| Crystal | Space group | Case | Theory | Remark | Huang Rhys factor (charge -3, from the geometry of charge -2) |
|---|---|---|---|---|---|
| monoclinic HfO2 | P2_1/c | hydrogen in an interstitial position complexed with a native oxygen interstitial, spin-polarized, total moment 1 μB at charge state -2 and 0 μB at charge state -3, not the lowest-energy structure but a metastable one at charge state -3 | HISS | one charge is never the lowest (negative U); the pair isn't bound at some charges; one vibration describes it poorly; from an extrapolated curve; such values missed their lab check | 91 |